Computed values

SrZrAg2Ga2 [Imm2], (100) surface, 8.6 Å film
functional: PBE
specific surface energy: 1.11 J/m^2

orthorhombic PtSi [Pnma], (001) surface, 8.9 Å film
functional: PBEsol
mean density of states in a window of roughly ±0.2 eV centred on E$_F$: 0.383 states/eV per atom

rammelsbergite (nickel diarsenide) [Pnnm, #58], (010) facet, 5.8 Å film
functional: PBEsol
mean density of states in a window of roughly ±0.2 eV centred on E$_F$: 0.796 states/eV per atom

niobium (Nb) [Im$\bar{3}$m, #229], neutral single vacancy, 32-atom cell, from the pure elements
functional: PBE
formation energy E$_f$: 2.60 eV
measured: Nb (bcc, Im-3m): vacancy formation energy = 2.65 eV